DFT results

According to r²SCAN+SOC, blue gold (AuIn₂) (+1.5% uniaxial strain along [111]) has a density of states within about 0.2 eV of the Fermi level of 0.329 states/eV per atom, a mean Fermi velocity of 11.47 10⁵ m/s, an energy relative to the unstrained cell of 0.346 meV/atom and a uniaxial stress, positive in tension of 0.736 GPa.
According to BEEF-vdW, intermetallic BaMgIn₃ [I-4m2] (-1.5% uniaxial strain along [100]) has a density of states within about 0.2 eV of the Fermi level of 0.328 states/eV per atom, an energy relative to the unstrained cell of 1.129 meV/atom and a uniaxial stress, positive in tension of -0.733 GPa.
At the revTPSS level, HfTiAsSb [P63mc] shows a density of states within about 0.2 eV of the Fermi level of 0.654 states/eV per atom.
According to AM05, Mn2ZnC [R-3m] has a density of states within about 0.2 eV of the Fermi level of 0.629 states/eV per atom, a mean Fermi velocity of 2.424 10⁵ m/s, a spin polarisation near the Fermi level of -18.74 % and a largest spin moment on one atom of 2.188 μB.